First-principles data

Q: What does mBJ give for tetragonal In2Al2PAs3 (P-4m2)?
A: The calculated E_g is 1.72 eV.

Task: estimate the HSE12s result for a monoclinic Cu2HgGeSSe3(010) slab (Cm) (film 12.1 angstroms in thickness).
Answer: calculated E_g 1.37 eV